DFT results

When butanethiol adsorbed on a-HfO2 surface covered with fluorine at 6.7 atoms/nm² (lateral cell area 1.19 nm², under 10 Pa of gas) is calculated with transition-state theory on r2SCAN+rVV10 (remark: not checked against measurements; includes a rearrangement of the surface; one patch of a glass that a learned potential made; the slab has a lower form), the log10(equilibrium coverage) of the molecularly adsorbed species at 250 °C, as a fraction of sites and with reactions neglected is -1.3.
We ran transition-state theory on HSE06-D3(BJ)//r2SCAN+rVV10 on tetrakis(dimethylamido)hafnium adsorbed on a full inhibitor layer of (dimethylamino)trimethylsilane (bound by SiMe3(NMe2) + H* → SiC3H9* + C2H7N; 0.7 per nm²) on methylated amorphous SiO2 (a model of SiOCH), with 2.8 Si-CH3 and 1.4 OH per nm² (1.45 nm² cell, gas at 10 Pa) (remark: not checked against measurements; one patch of a glass that a learned potential made; the slab may have a lower form; with estimated vibrations) and found that its log10(equilibrium coverage) of the molecularly adsorbed species at 250 °C, as a fraction of sites and with reactions neglected is -6.9.
When HfCl4 adsorbed on a full inhibitor layer of bis(dimethylamino)dimethylsilane (bound by SiMe2(NMe2)2 + H* → SiC4H12N* + C2H7N; 2.0 per nm²) on non-crystalline TiO2 with 4.1 surface OH groups per square nanometer (lateral cell area 1.46 nm², under 10 Pa of gas) is calculated with transition-state theory on optB88-vdW//r2SCAN+rVV10 (remark: not checked against measurements; one patch of a glass that a learned potential made; with estimated vibrations), the log10(equilibrium coverage) of the molecularly adsorbed species at 250 °C, as a fraction of sites and with reactions neglected is -2.0.
When MoCl5 adsorbed on a full inhibitor layer of 1-hexyne (bound by BuCCH → C6H9* + ½ H2; 5.6 per nm²) on bare TiN(100) slab (lateral cell area 1.78 nm², under 10 Pa of gas) is calculated with transition-state theory on optB88-vdW//r2SCAN+rVV10 (remark: not checked against measurements; it binds more strongly between the inhibitors; the adsorbed precursor is ionized, so this holds only at about one per cell; with estimated vibrations), the log10(equilibrium coverage) of the molecularly adsorbed species at 400 °C, as a fraction of sites and with reactions neglected is -4.8.
When H2 adsorbed on a-Si3N4 (4.3 NH2/nm², 4.3 NH/nm²) after the reaction N-H* + MoF6 → N-MoF5* + HF (lateral cell area 1.16 nm², under 10 Pa of gas) is calculated with transition-state theory on r2SCAN+rVV10 (remark: not checked against measurements; one patch of a glass that a learned potential made; the precursor's own reaction is doubtful; the slab has a lower form), the log10(equilibrium coverage) of the molecularly adsorbed species at 250 °C, as a fraction of sites and with reactions neglected is -7.4.
We ran transition-state theory on optB88-vdW//r2SCAN+rVV10 on SiH4 adsorbed on Si(100)-(2×1), with one H on each dimer atom (1.18 nm² cell, gas at 10 Pa) (remark: not checked against measurements) and found that its log10(equilibrium coverage) of the molecularly adsorbed species at 250 °C, as a fraction of sites and with reactions neglected is -7.7.
We ran transition-state theory on optB88-vdW//r2SCAN+rVV10 on (cyclopentadienyl)tris(dimethylamido)hafnium adsorbed on a full inhibitor layer of acetic acid (bound by AcOH → C2H3O2* + ½ H2; 7.4 per nm²), less one molecule per cell, on clean W(110) surface (lateral cell area 1.48 nm², under 10 Pa of gas) (remark: not checked against measurements; with estimated vibrations) and found that its log10(equilibrium coverage) of the molecularly adsorbed species at 250 °C, as a fraction of sites and with reactions neglected is -9.7.
When MoCl5 adsorbed on a full inhibitor layer of butylphosphonic acid (bound by BuPO3H2 + OH* → PC4H10O3* + H2O; 5.4 per nm²), less one molecule per cell, on amorphous Al2O3 with 7.2 OH per nm² (1.11 nm² cell, gas at 10 Pa) is calculated with transition-state theory on optB88-vdW//r2SCAN+rVV10 (remark: not checked against measurements; one patch of a glass that a learned potential made; the reference layer relaxed to a lower form; the slab has a lower form; with estimated vibrations), the log10(equilibrium coverage) of the molecularly adsorbed species at 400 °C, as a fraction of sites and with reactions neglected is -4.8.
When H2 adsorbed on hydroxylated monoclinic ZrO2(-111), with 4.5 bridging OH per nm², carrying the product of Mo(CO)6 → Mo(CO)5* + CO (lateral cell area 1.33 nm², under 10 Pa of gas) is calculated with transition-state theory on rev-vdW-DF2//r2SCAN+rVV10 (remark: not checked against measurements), the log10(equilibrium coverage) of the molecularly adsorbed species at 250 °C, as a fraction of sites and with reactions neglected is -8.3.
When bis(ethylcyclopentadienyl)ruthenium adsorbed on a full inhibitor layer of acetic acid (bound by AcOH + OH* → C2H3O2* + H2O; 3.4 per nm²), less one molecule per cell, on model native oxide of W: a-WO3, 4.1 OH nm⁻² (lateral cell area 1.46 nm², under 10 Pa of gas) is calculated with transition-state theory on optB88-vdW//r2SCAN+rVV10 (remark: not checked against measurements; its electronic state is in doubt; one patch of a glass that a learned potential made; with estimated vibrations), the log10(equilibrium coverage) of the molecularly adsorbed species at 250 °C, as a fraction of sites and with reactions neglected is -2.9.
When HfCl4 adsorbed on a full inhibitor layer of 3-hexyne (bound by hexyne → C6H9* + H*; 2.6 per nm²) on bare C54-TiSi2(001) (1.57 nm² cell, gas at 10 Pa) is calculated with transition-state theory on r2SCAN+rVV10 (remark: not checked against measurements; the slab has a lower form; with estimated vibrations), the log10(equilibrium coverage) of the molecularly adsorbed species at 250 °C, as a fraction of sites and with reactions neglected is -9.1.
We ran transition-state theory on HSE06-D3(BJ)//r2SCAN+rVV10 on MoCl5 adsorbed on a full inhibitor layer of (dimethylamino)trimethylsilane (bound by SiMe3(NMe2) + H* → SiC3H9* + C2H7N; 3.9 per nm²), less one molecule per cell, on amorphous Ta2O5 with 4.7 OH per nm² (1.27 nm² cell, gas at 10 Pa) (remark: not checked against measurements; one patch of a glass that a learned potential made; the slab has a lower form; with estimated vibrations) and found that its log10(equilibrium coverage) of the molecularly adsorbed species at 400 °C, as a fraction of sites and with reactions neglected is -8.5.